Simulation summary

crystal & space group & case & method & result \\
\hline
trigonal Ca6Bi2S9 & #164 & - & r²SCAN+rVV10 & atomic volume 24 A^3/atom \\
orthorhombic Lu2Mg2Ga2HfGeO12 (100) surface & #73 & - & r2SCAN & specific surface energy 1.5 J m⁻² \\
rhombohedral NdAuS2 (01-15) surface & #166 & - & r²SCAN+rVV10 & specific surface energy 0.6 J m⁻² \\
hexagonal Ni2SbTe (10-11) surface & #187 & slab: large & r2SCAN & r²SCAN ΔE_ads(F) -0.02 eV \\
SrTa4O11 & P6322 & - & HSE06 & calculated electronic band gap 5.1 eV \\
rhombohedral BaCaNI & #160 & - & r2SCAN & formation energy per atom -1.3 eV per atom \\
argutite (germanium oxide) & - & - & an optimally tuned hybrid (PBE-based, with a spin-orbit correction) & calculated direct–fundamental bandgap difference (optimally tuned hybrid functional) 0.00 eV \\
Ti12AgC8O8 & R-3m & - & r2SCAN & calculated density 4.43 g/cc; energy relative to competing phases 160 meV/atom; atomization energy per atom 6.71 eV per atom; total DOS at the Fermi energy 0.14 per eV per atom \\